Calculated properties

RuNiAl2 (P4/mmm, tetragonal) by SevenNet-l3i5 (machine-learned potential) -> modulus of rigidity (Hill average) 41.30 GPa, aggregate Young's modulus Y (VRH) 114.8 GPa, stiffness matrix element C11 256.5 GPa, stiffness matrix element C12 140.6 GPa, stiffness matrix element C13 140.0 GPa, stiffness matrix element C33 210.9 GPa